Cd5SSeTe3 (R3m, rhombohedral) / HSE06 / calculated Eg (direct): 0.995 eV
ZnSnP2 (P-4m2), at 2 GPa / PBEsol / calculated Eg (direct): 0.649 eV [experimental value: ZnSnP2 (I-42d) at ambient pressure: band gap = 1.45 eV (298 K)]